Calculated properties

When the Ir(CH2CHCHCH2)Cp/HCOOH thermal ALD process for Ir on Ir(211) (doses: 10 Pa for 2 s then 100 Pa for 10 s, with 5 s purges) is calculated with a mean-field microkinetic model on r2SCAN+rVV10//rev-vdW-DF2 (worse than guessing on published processes) (remark: this model missed its lab check; every site acts as a step edge in the model; the precursor already loosens a ligand as it lands; the model has no sink for the precursor's carbon, so any that stays limits growth; no growth of Ir, with solid C favoured; that may be false, as this functional puts deposition too far uphill), the net areal density of Ir atoms added per cycle at 100 °C is 0.00 atoms/nm².